We ran DFT-HSE06 on Mg on Ga's site next to P on N's site in wurtzite GaN (P63mc) (charge 0, spin 1/2, about C3v symmetry, nucleus: Ga with 3 N at 1.92 to 1.95 Å and 1 P at 2.23 Å, 2.23 Å from the atom with the most spin, mean of 3 alike) (remark: the isotropic part lacks core polarization) and found that its isotropic ⁶⁹Ga hyperfine coupling a is -43.4 MHz and its axial ⁶⁹Ga hyperfine coupling b (A∥ = a + 2b) is 3.59 MHz.